First-principles data

1. RbSrCO3F (P-6m2), (11-20) surface, 7.9 Å film: r²SCAN E<sub>surf</sub> 0.52 J/m2
2. (010) Zn<sub>2</sub>MgS<sub>3</sub> surface (Cm, monoclinic), t<sub>film</sub> = 11.5 Å: SCAN (remark: doubtful: it includes the strain energy of another functional's geometry) E<sub>surf</sub> 0.62 J/m2
3. Ag2Cd (Immm), (001) surface, 9.0 Å film: GGA-PBE E<sub>surf</sub> 0.82 J/m2
4. (10-10) WZ indium(III) arsenide surface, t<sub>film</sub> = 7.4 Å: PET-MAD-S 1.6 (machine-learned potential) E<sub>surf</sub> 0.49 J/m2; vs measured: InAs (F-43m): surface energy 0.43 J/m² (single crystal, (110) face, indentation)
5. (110) TiHfN<sub>2</sub> surface (P4/mmm, tetragonal), t<sub>film</sub> = 8.7 Å: GGA-PBEsol (remark: doubtful: it includes the strain energy of another functional's geometry) E<sub>surf</sub> 1.68 J/m2
6. LaCuOSe (lanthanum copper oxyselenide) (P4/nmm, tetragonal), (100) surface, t<sub>film</sub> = 4.0 Å: GGA-PBE (remark: doubtful: it includes the strain energy of another functional's geometry) E<sub>surf</sub> 0.60 J/m2
7. CsAsF6 (R-3), (11-20) surface, 3.7 Å film: LDA E<sub>surf</sub> 0.15 J/m2
8. (110) CaLi<sub>4</sub>N<sub>2</sub> surface (I4<sub>1</sub>/amd, tetragonal), t<sub>film</sub> = 5.3 Å: MACE-MPA-0+D3(BJ) (machine-learned potential) E<sub>surf</sub> 1.62 J/m2
9. (100) Al<sub>3</sub>Li surface (I4/mmm, tetragonal), t<sub>film</sub> = 12.1 Å: r²SCAN (remark: doubtful: it includes the strain energy of another functional's geometry) E<sub>surf</sub> 0.96 J/m2
10. (10-10) VTi<sub>2</sub>CN<sub>2</sub> surface (P-3m1, trigonal), t<sub>film</sub> = 7.8 Å: GGA-PBE (remark: doubtful) E<sub>surf</sub> 2.59 J/m2
11. (11-20) L11 CuPt surface (R-3m, rhombohedral), t<sub>film</sub> = 8.2 Å: MACE-MPA-0 (machine-learned potential) E<sub>surf</sub> 1.87 J/m2
12. (100) SnMg<sub>2</sub>SiN<sub>4</sub> surface (I-4, tetragonal), t<sub>film</sub> = 11.8 Å: PBE+D3 (remark: doubtful: it includes the strain energy of another functional's geometry) E<sub>surf</sub> 3.07 J/m2
13. (001) NaCl-type scandium monophosphide surface, t<sub>film</sub> = 10.5 Å: rSCAN (remark: doubtful: it includes the strain energy of another functional's geometry) E<sub>surf</sub> 0.79 J/m2
14. (100) AgTi surface (P4/nmm, tetragonal), t<sub>film</sub> = 5.7 Å: LDA E<sub>surf</sub> 1.99 J/m2
15. (100) BSbO<sub>4</sub> surface (I-4, tetragonal), t<sub>film</sub> = 4.8 Å: GGA-PBEsol E<sub>surf</sub> 1.06 J/m2
16. (11-20) WC-type vanadium mononitride surface (P-6m2, hexagonal), t<sub>film</sub> = 8.1 Å: LDA E<sub>surf</sub> 4.02 J/m2
17. B2 IrAl (Pm-3m), (110) surface, 10.6 Å film: PET-MAD-S 1.6 (machine-learned potential) E<sub>surf</sub> 2.21 J/m2
18. monoclinic HfO2 (P21/c), (010) surface, 10.3 Å film: PET-MAD-S 1.6 (machine-learned potential) E<sub>surf</sub> 2.82 J/m2
19. Nb5CN4 (I4/m), (110) surface, 9.9 Å film: SevenNet-0 (machine-learned potential) E<sub>surf</sub> 1.13 J/m2
20. SiGeC2 (P4/mmm), (110) surface, 4.2 Å film: MACE-MPA-0 (machine-learned potential) E<sub>surf</sub> 0.36 J/m2
21. (100) Cu<sub>2</sub>AgNi surface (I-4m2, tetragonal), t<sub>film</sub> = 7.4 Å: r2SCAN+rVV10 (remark: doubtful: it includes the strain energy of another functional's geometry) E<sub>surf</sub> 1.84 J/m2
22. (110) K<sub>2</sub>BrI surface (P4/mmm, tetragonal), t<sub>film</sub> = 8.9 Å: PBE+rVV10L (remark: doubtful: it includes the strain energy of another functional's geometry) E<sub>surf</sub> 0.20 J/m2
23. (100) WTiO<sub>5</sub> surface (Pmn2<sub>1</sub>, orthorhombic), t<sub>film</sub> = 3.8 Å: PET-MAD-S 1.6 (machine-learned potential) E<sub>surf</sub> 0.52 J/m2
24. (11-20) Ga<sub>4</sub>CaBaP<sub>4</sub> surface (P-3m1, trigonal), t<sub>film</sub> = 5.9 Å: GGA-PBE E<sub>surf</sub> 0.76 J/m2